reduced-density amorphous InGaZnO4 (ρ = 5.24 g cm⁻³), O atom (neighbours Ga at 1.85 Å (which has 4 O), Ga at 1.99 Å (5 O), In at 2.23 Å (6 O), In at 2.47 Å (5 O); 3.33 Å from the defect) at an O vacancy (charge +2; the missing O was bonded to 2 Ga and 1 Zn; nearest metals Zn at 2.3 Å, Ga at 2.5 Å, Ga at 2.7 Å, In at 3.3 Å and Ga at 3.8 Å), 1 eV broadening, energy scale calibrated to ZnO's measured peak by LAK with a full core hole on r²SCAN geometries (remark: such values missed their lab check; a learned potential made the glass; includes a lasting rearrangement of the glass) → O K-edge NEXAFS peak position (5th of 5) 541.3 eV
dissociation of adsorbed Si3H8 into adsorbed SiH3SiH2 and SiH3 on the Si-terminated (112) surface of tetragonal WSi2 carrying 14.5 F atoms per nm², 1.24 nm² cell by harmonic transition-state theory on optB88-vdW//rev-vdW-DF2 (remark: the same calculation in rev-vdW-DF2 missed its lab check on clean surfaces' barriers; the surface itself rearranges; the layer rearranges into a lower form than its reference; the layer has a lower arrangement that the search missed; counts from the reactant's rearranged layer; may include a further rebuilding of the surface; a lower path may have been missed; only an estimate, as no saddle converged) → log10 kf(200 °C) in s⁻¹ -17.0, log10 kf(300 °C) in s⁻¹ -12.2, log10 kf(400 °C) in s⁻¹ -8.9
cubic strontium titanate, strontium-site silver by HSE → nearest-neighbour Ag–O distance, charge state +3 2.02 Å, Ag displacement from the ideal lattice site, charge state +3 0.65 Å, nearest-neighbour Ag–O distance, charge state -1 2.70 Å, Ag displacement from the ideal lattice site, charge state -1 0.01 Å
reaction Rh(CH2CHCH2)(CO)2* → Rh(CO)2* + CH2CHCH2* on Si-terminated MnP-type RhSi(011) (axes b < a < c) precovered with 3.8 N(CH3)2 per nm², 1.58 nm² cell by rev-vdW-DF2 (remark: this method missed its lab check on clean surfaces' barriers; the saddle is mainly another motion than the bond's breaking) → Ea from the adsorbed reactant 0.73 eV, transition-state energy relative to the gas-phase reactant -1.42 eV, ΔETS relative to the clean surface (gas-phase reference for both) 1.26 eV
the reaction CH3OH* → CH2OH* + H* on Ir(111) precovered with 7.8 CO per nm², 1.03 nm² cell by r²SCAN+rVV10//rev-vdW-DF2 (remark: the same calculation in rev-vdW-DF2 missed its lab check on clean surfaces' barriers; the layer rearranges into a higher form than its reference, and a lower one may exist) → Ea from the adsorbed reactant 0.99 eV, reverse barrier height, Eb,rev, from products at infinite separation on the surface 1.08 eV, transition-state energy relative to the gas-phase reactant 0.34 eV, ΔETS relative to the clean surface (gas-phase reference for both) 0.49 eV
subsurface interstitial F under the Si-terminated PtSi(011) surface, axes b < a < c, the most weakly bound atom of an adsorbed layer of 10.1 F atoms/nm² (8 per cell), with the others left on the surface, most stable site up to 2.37 Å deep by BEEF-vdW on rescaled rev-vdW-DF2 geometries (remark: the same calculation in rev-vdW-DF2 missed its lab check on pure metals; the layer reconstructs the surface, and other reconstructions may be lower; metastable, as a structure with a displaced host atom lies lower; reference state: metastable, as a structure with a displaced host atom lies lower) → energy relative to the F adatom 3.04 eV
otherwise H-covered Si(110), band of the Si-H stretch of SiH bonded to Ge and two Si (one mode per cell) beside the reacting site before the step SiH2Cl2(g) → SiH2Cl* + Cl* (at two bonded surface atoms (bare Si and bare Ge)), 1.3 nm² cell by r²SCAN+rVV10 → d_avg of the bonds involved in the stretching mode 1.497 Å, bond-projected interatomic force constant in Cartesian coordinates 15.6 eV/Å²
gas-phase ion-pair formation e⁻ + VCl3(NEt2) → VCl2(NEt2)⁺ + Cl⁻ + e⁻ by r²SCAN-D4//ωB97X-D3(BJ) (remark: not checked against measurements) → thermochemical threshold Eth(0 K) 7.57 eV